{"formula": "Si(100)-(2×1), with one H on each dimer atom", "case": "etch step H2O2(g) → H2O (near the surface, with no covalent bond to it) + O (on the site's own Ge and its neighbour Si), with the surface's Ge-Si (the named bond) parted (the first reaction of H2O2 near the Ge-Si dimer bond of (*Si)2(*SiH)GeH; Ge in place of the reacting Si atom), 1.18 nm² cell", "xc": "transition-state theory on ωB97M-V//r2SCAN+rVV10 with a CCSD(T) cluster correction", "remark": "r2SCAN+rVV10 missed its lab check on barriers; another bond may react more easily", "lg(r/s⁻¹) per free surface site at 25 °C, starting from the gas at a pressure of 1 Torr": -12.9, "lg(r/s⁻¹) per free surface site at 250 °C, starting from the gas at a pressure of 1 Torr": -6.3, "lg(r/s⁻¹) per free surface site at 600 °C, starting from the gas at a pressure of 1 Torr": -2.6, "log10 of the surface reaction rate constant in s⁻¹ at 25 °C, from the adsorbed state": -6.3, "log10 of the surface reaction rate constant in s⁻¹ at 250 °C, from the adsorbed state": 1.5}
{"formula": "anatase TiO₂(001) ALD starting surface with 4.7 terminal hydroxyls (OH) per nm²", "case": "reaction O-H* + InMe3 → O-InMe2* + CH4 (first ligand exchange), lateral cell area of 1.28 nm²", "xc": "transition-state theory on ωB97M-V//r2SCAN+rVV10", "remark": "r2SCAN+rVV10 missed its lab check on barriers", "log rate (base 10, s⁻¹ per free site) with the gas at 1 Torr as the initial state, at 100 °C": 4.2, "log rate (base 10, s⁻¹ per free site) with the gas at 1 Torr as the initial state, at 200 °C": 3.3, "log rate (base 10, s⁻¹ per free site) with the gas at 1 Torr as the initial state, at 300 °C": 2.6, "log rate (base 10, s⁻¹ per free site) with the gas at 1 Torr as the initial state, at 400 °C": 2.2, "log10 of the surface reaction rate constant in s⁻¹, starting from the adsorbed state, at 100 °C": 5.6, "log10 of the surface reaction rate constant in s⁻¹, starting from the adsorbed state, at 200 °C": 7.2}
{"formula": "F-terminated α-cristobalite SiO₂(101) (4.9 F nm⁻²)", "case": "etch step (*O)SiF3 + CF4(g) → *OCF3 + SiF4(g) (CF4 breaking the last Si-O back bond; once the site has reacted with 2 HF), 1.63 nm² slab model", "xc": "transition-state theory on rev-vdW-DF2//r2SCAN+rVV10", "remark": "r2SCAN+rVV10 missed its lab check on barriers", "log10 of the rate of passage through the TS in s⁻¹ per free site from the gas-phase reactant at 1 Torr and 25 °C": -56.1, "log10 of the rate of passage through the TS in s⁻¹ per free site from the gas-phase reactant at 1 Torr and 250 °C": -31.5, "log10 of the rate of passage through the TS in s⁻¹ per free site from the gas-phase reactant at 1 Torr and 600 °C": -18.3, "log10 k (k in s⁻¹, reaction from the adsorbed state, 25 °C)": -47.0}
{"formula": "H-terminated Ge(110) (one H per surface Ge atom)", "case": "etch step (*Ge)(*GeH)2GeH + HF(g) → (*GeH)2GeHF + *GeH (HF breaking the Ge-Ge back bond), 1.36 nm² slab model", "xc": "transition-state theory on HSE06-D3(BJ)//r2SCAN+rVV10 with a ωB97M-V cluster correction", "remark": "r2SCAN+rVV10 missed its lab check on barriers", "log10 of the rate of passage through the TS in s⁻¹ per free site from the gas-phase reactant at 1 Torr and 25 °C": -27.5, "log10 of the rate of passage through the TS in s⁻¹ per free site from the gas-phase reactant at 1 Torr and 250 °C": -14.3, "log10 of the rate of passage through the TS in s⁻¹ per free site from the gas-phase reactant at 1 Torr and 600 °C": -7.2}
{"formula": "Si₀.₅Ge₀.₅(100)-(2×1) with one F per dimer atom", "case": "etch step (*Ge)(*Si)SiF2 + HF(g) → (*Si)SiF3 + *GeH (HF breaking the Si-Ge back bond; once the site has reacted with 1 F2), site with one Si initially bonded to two F (1.59, 1.59 Å), one Si (2.34 Å) and one Ge (2.38 Å), cell area 1.22 nm²", "xc": "transition-state theory on HSE06-D3(BJ)//r2SCAN+rVV10", "remark": "r2SCAN+rVV10 missed its lab check on barriers; one random arrangement of the alloy", "lg(r/s⁻¹) per free surface site at 25 °C, starting from the gas at a pressure of 1 Torr": -16.0, "lg(r/s⁻¹) per free surface site at 250 °C, starting from the gas at a pressure of 1 Torr": -8.2, "lg(r/s⁻¹) per free surface site at 600 °C, starting from the gas at a pressure of 1 Torr": -3.9, "log10 of the surface reaction rate constant in s⁻¹ at 25 °C, from the adsorbed state": -12.4, "log10 of the surface reaction rate constant in s⁻¹ at 250 °C, from the adsorbed state": -2.0, "log10 of the surface reaction rate constant in s⁻¹ at 600 °C, from the adsorbed state": 3.6}
{"formula": "amorphous Si₃N₄ with surface concentrations [F] = 4.3 nm⁻² and [NH] = 4.3 nm⁻²", "case": "etch step (*N)3SiF + H2O(g) → (*N)2SiF(OH) + *NH (H2O breaking the Si-N back bond), fourfold-coordinated Si, initially 1.58 Å from F and 1.73/1.77/1.80 Å from its N neighbors, 1.80 Å bond dissociates, 1.16 nm² simulation cell", "xc": "transition-state theory on rev-vdW-DF2//r2SCAN+rVV10", "remark": "r2SCAN+rVV10 missed its lab check on barriers; a higher saddle may lie on the way; its edge-sharing tetrahedra may be unusually reactive; one patch of a glass that a learned potential made; one site of one small amorphous model; the surface is metastable, as it has a lower form", "log10 of the rate of passage through the TS in s⁻¹ per free site from the gas-phase reactant at 1 Torr and 25 °C": -3.2, "log10 of the rate of passage through the TS in s⁻¹ per free site from the gas-phase reactant at 1 Torr and 250 °C": -1.3, "log10 of the rate of passage through the TS in s⁻¹ per free site from the gas-phase reactant at 1 Torr and 600 °C": -0.2, "log10 k (k in s⁻¹, reaction from the adsorbed state, 25 °C)": -1.4, "log10 k (k in s⁻¹, reaction from the adsorbed state, 250 °C)": 4.1, "log10 k (k in s⁻¹, reaction from the adsorbed state, 600 °C)": 7.0}
{"formula": "H-terminated Si₀.₇₅Ge₀.₂₅(001)-(2×1) apart from the reaction site, pseudomorphically strained to Si (−1.0%)", "case": "reaction Si2H6(g) → SiH3* + SiH3* (dissociative adsorption) at the two atoms of one dimer (bare Si and bare Si), lateral cell area of 2.36 nm²", "xc": "transition-state theory on rev-vdW-DF2//r2SCAN+rVV10", "remark": "r2SCAN+rVV10 missed its lab check on barriers; one random arrangement of the alloy", "log rate (base 10, s⁻¹ per free site) with the gas at 1 Torr as the initial state, at 400 °C": 0.8, "log rate (base 10, s⁻¹ per free site) with the gas at 1 Torr as the initial state, at 600 °C": 1.1, "log rate (base 10, s⁻¹ per free site) with the gas at 1 Torr as the initial state, at 800 °C": 1.4, "log rate (base 10, s⁻¹ per free site) with the gas at 1 Torr as the initial state, at 1000 °C": 1.6, "log10 of the surface reaction rate constant in s⁻¹, starting from the adsorbed state, at 400 °C": 9.0, "log10 of the surface reaction rate constant in s⁻¹, starting from the adsorbed state, at 600 °C": 9.9}
{"formula": "defective α-AlF₃(01-12) surface with one AlF₃ added as an ad-unit", "case": "ligand transfer F* + SiCl4 → Cl* + SiFCl3, which hands Cl to the added Al atom (originally bonded to 5 F; already with 2 Cl in place of as many F), A = 1.92 nm² per surface cell", "xc": "transition-state theory on RPBE//r2SCAN+rVV10", "remark": "r2SCAN+rVV10 missed its lab check on barriers; a higher saddle may lie on the way; the barrier may be largely the molecule's release from another site; the products lie above the transition state", "lg(r/s⁻¹) per free surface site at 150 °C, starting from the gas at a pressure of 1 Torr": -16.1, "lg(r/s⁻¹) per free surface site at 250 °C, starting from the gas at a pressure of 1 Torr": -12.8, "lg(r/s⁻¹) per free surface site at 350 °C, starting from the gas at a pressure of 1 Torr": -10.5}